Q: What does HSE06+D3 give for phosphorus trioxide (P21, no. 4)?
A: The theoretical bandgap is 1.83 eV.

Task: estimate the r2SCAN+rVV10 result for TlHoTe2 (R-3m, no. 166) (remark: 4f moments left out).
Answer: net spin moment 0.00 μB/atom